DFT (PBEsol) gives MgTiNi2 [Fm-3m] (on the lattice of MgZrNi2) a D(E) averaged from about 0.2 eV below to about 0.2 eV above EF of 0.896 states/eV per atom, a ⟨vF⟩ of 3.651 10⁵ m/s, a largest atomic spin magnetic moment of 0.000 μB, an isotropically averaged Drude plasma energy of 4.814 eV and a ⟨ρλ⟩ (orientational average) of 8.339 10⁻¹⁶ Ω m². r2SCAN+SOC gives orthorhombic Mo3AlGa2Sb3 (molybdenum aluminum gallium antimonide) [Fmm2, #42] (biaxially strained by -2.4% in the (100) plane, cell otherwise fixed) a D(E) averaged from about 0.2 eV below to about 0.2 eV above EF of 0.096 states/eV per atom, a strain energy per atom of 26.67 meV per atom and a half-trace of the in-plane stress tensor (compression negative) of -11.14 GPa. r2SCAN meta-GGA predicts that tetragonal Au-In-Sn compound Au2In3Sn [P-4m2, #115] has a D(E) averaged from about 0.2 eV below to about 0.2 eV above EF of 0.288 states/eV per atom, an isotropically averaged Drude plasma energy of 6.247 eV, a basal-plane Drude plasma energy ħω_p of 6.348 eV, a Drude plasma energy ħω_p along the c axis of 6.039 eV, a ⟨ρλ⟩ (orientational average) of 13.93 10⁻¹⁶ Ω m² and an ab-plane ρ × λ of 13.59 10⁻¹⁶ Ω m². DFT (PBEsol) gives TiHfCu2Ge4 [P4mm] (on the lattice of TiTaCu2Ge4) a D(E) averaged from about 0.2 eV below to about 0.2 eV above EF of 0.436 states/eV per atom. r2SCAN meta-GGA predicts that PtCu2Zn3 [P4/mmm] has a D(E) averaged from about 0.2 eV below to about 0.2 eV above EF of 0.265 states/eV per atom. DFT (PBEsol) gives tetragonal Nb-Ir-Al compound NbIrAl2 [P4/mmm, #123] a D(E) averaged from about 0.2 eV below to about 0.2 eV above EF of 0.283 states/eV per atom, a ⟨vF⟩ of 6.239 10⁵ m/s, a polycrystalline shear modulus in the Voigt-Reuss-Hill approximation of 97.39 GPa, a polycrystalline Young's modulus (Hill) of 249.2 GPa, a C11 of 350.3 GPa and a C12 of 100.0 GPa. HSE06 hybrid DFT gives monoclinic V-Rh compound VRh [P2/m, #10] (+2% (001) biaxial strain) a D(E) averaged from about 0.2 eV below to about 0.2 eV above EF of 0.382 states/eV per atom, a strain energy per atom of 12.18 meV per atom and a half-trace of the in-plane stress tensor (compression negative) of 7.056 GPa. DFT (PBEsol) predicts that tetragonal Zr-Ta-Fe compound ZrTaFe2 [P4/mmm, #123] (lattice fixed to that of ZrTaRu2) has a D(E) averaged from about 0.2 eV below to about 0.2 eV above EF of 0.841 states/eV per atom, a ⟨vF⟩ of 2.853 10⁵ m/s, a spin polarization around the Fermi energy of 52.47 % and a largest atomic spin magnetic moment of 0.916 μB. r2SCAN+rVV10 predicts that tetragonal Mg-Pt-Pd compound Mg2PtPd [P4/mmm, #123] has a D(E) averaged from about 0.2 eV below to about 0.2 eV above EF of 0.209 states/eV per atom and a ⟨vF⟩ of 11.48 10⁵ m/s. LDA (VWN) gives hexagonal Lu-Ti-Al compound LuTiAl6 [P-6m2, #187] a D(E) averaged from about 0.2 eV below to about 0.2 eV above EF of 0.537 states/eV per atom. LAK predicts that rhombohedral Zr-Ir-Ni compound Zr2IrNi3 [R-3m, #166] has a D(E) averaged from about 0.2 eV below to about 0.2 eV above EF of 0.774 states/eV per atom. DFT (PBEsol) gives trigonal SbB3P2As2 [P3m1, #156] (lattice fixed to that of AlB3P2As2) a D(E) averaged from about 0.2 eV below to about 0.2 eV above EF of 0.340 states/eV per atom.